Simulation summary

* Hg2ZnSe3 in P-3m1: LDA (VWN) density of states within about 0.2 eV of the Fermi energy 0.479 states/eV per atom
* ZrIr2Au in P4/mmm: revTPSS density of states within about 0.2 eV of the Fermi energy 0.753 states/eV per atom, ⟨v_F⟩ 3.372 10⁵ m/s
* zinc-blende NbN in F-43m, at 1.5 GPa: r2SCAN density of states within about 0.2 eV of the Fermi energy 0.667 states/eV per atom, ⟨v_F⟩ 3.899 10⁵ m/s, ΔH relative to P63/mmc 253.5 meV/atom
* WIr4Ag3 in I4/mmm: HSEsol density of states within about 0.2 eV of the Fermi energy 0.682 states/eV per atom
* molybdenum(IV) sulfide in R-3m: LDA density of states within about 0.2 eV of the Fermi energy 0.485 states/eV per atom, ⟨v_F⟩ 3.262 10⁵ m/s
* rubidium tetrafluoroaurate(III) in P4/mmm, at the lattice parameters of CsAuF4: PBEsol density of states within about 0.2 eV of the Fermi energy 0.164 states/eV per atom
* Ti4C2AsSe in P-6m2: PBEsol density of states within about 0.2 eV of the Fermi energy 0.455 states/eV per atom
* TaAgCu in P4/nmm: optB88-vdW density of states within about 0.2 eV of the Fermi energy 0.406 states/eV per atom
* Zr6AlSnC2 in Fm-3m: HISS density of states within about 0.2 eV of the Fermi energy 0.495 states/eV per atom
* TiAu4 in I4/m, +0.5% uniaxial strain along [100]: HSE06 density of states within about 0.2 eV of the Fermi energy 0.327 states/eV per atom, strain energy E_s 0.071 meV/atom, uniaxial tensile stress (negative in compression) 0.400 GPa
* HfAl2Ga6 in P6/mmm: PBEsol+SOC (remark: doubtful: the k-mesh, or the interpolation on it, may be too coarse) density of states within about 0.2 eV of the Fermi energy 0.427 states/eV per atom
* Sr2Ir4InGe3 in P-4m2, at the lattice parameters of Ca2Ir4InGe3: HSE06 density of states within about 0.2 eV of the Fermi energy 0.346 states/eV per atom
* CdAg3 in Pm-3m: MS-PBEl density of states within about 0.2 eV of the Fermi energy 0.265 states/eV per atom, ⟨v_F⟩ 12.99 10⁵ m/s
* Ni2B in I4/mcm, +6.75% shear strain between [001] and [100]: PBEsol density of states within about 0.2 eV of the Fermi energy 0.608 states/eV per atom, strain energy E_s 12.02 meV/atom, shearing stress 6.777 GPa
* VRh7 in P-6m2: PBEsol+SOC density of states within about 0.2 eV of the Fermi energy 1.177 states/eV per atom
* Ti2W7 in P-3m1: PBEsol density of states within about 0.2 eV of the Fermi energy 0.727 states/eV per atom
* Zr4V5 in I4/mmm, at the lattice parameters of Ta4V5: PBEsol density of states within about 0.2 eV of the Fermi energy 1.370 states/eV per atom
* Cd2WNbN4 in P-6m2: LDA density of states within about 0.2 eV of the Fermi energy 0.344 states/eV per atom
* Ni2MnTaO6 in R3: OFR2 density of states within about 0.2 eV of the Fermi energy 0.346 states/eV per atom, spin polarization near the Fermi level 100 %, largest atomic spin magnetic moment 3.614 μ_B
* BaIrSiO6 in P312, +6.75% shear, axes [0001] and [11-20]: PBEsol density of states within about 0.2 eV of the Fermi energy 0.609 states/eV per atom, spin polarization near the Fermi level 27.47 %, largest atomic spin magnetic moment 0.643 μ_B
* Pd5AgP in P4/mmm: r2SCAN density of states within about 0.2 eV of the Fermi energy 0.421 states/eV per atom
* silicon ditelluride in I4/mcm, P = 3 GPa: HSE06 density of states within about 0.2 eV of the Fermi energy 0.217 states/eV per atom
* MgV4Co5 in P4/mmm: LAK density of states within about 0.2 eV of the Fermi energy 0.434 states/eV per atom, spin polarization near the Fermi level 72.07 %, largest atomic spin magnetic moment 1.694 μ_B
* SrAu2P2 in I4/mmm: r2SCAN density of states within about 0.2 eV of the Fermi energy 0.192 states/eV per atom
* Ni3Tl2Se2 in R-3m: r2SCAN+rVV10 density of states within about 0.2 eV of the Fermi energy 0.674 states/eV per atom
* Co2Al3 in I4/mmm, at 1.5 GPa: r2SCAN density of states within about 0.2 eV of the Fermi energy 0.267 states/eV per atom, spin polarization near the Fermi level 56.35 %, largest atomic spin magnetic moment 0.733 μ_B
* CuAuSn in I4/mmm, +2.4% uniaxial strain along [100]: r2SCAN+SOC density of states within about 0.2 eV of the Fermi energy 0.294 states/eV per atom
* V8Re in I4/mmm: OFR2 density of states within about 0.2 eV of the Fermi energy 1.346 states/eV per atom
* CaPtPd2 in P4/mmm: HSE06 density of states within about 0.2 eV of the Fermi energy 0.445 states/eV per atom, ⟨v_F⟩ 5.380 10⁵ m/s, G_H 44.88 GPa, modulus of elasticity (Hill average) 119.5 GPa, elastic constant C11 155.8 GPa, elastic constant C12 99.06 GPa
* ZrNbGa in I4/mmm, under uniaxial strain of +3% in the [110] direction: LDA density of states within about 0.2 eV of the Fermi energy 0.882 states/eV per atom
* RuCo6 in C2/m: PBEsol density of states within about 0.2 eV of the Fermi energy 1.454 states/eV per atom, spin polarization near the Fermi level -27.83 %, largest atomic spin magnetic moment 1.680 μ_B
* Pt7Cu in Fm-3m, +2% uniaxial strain along [111]: LAK density of states within about 0.2 eV of the Fermi energy 1.193 states/eV per atom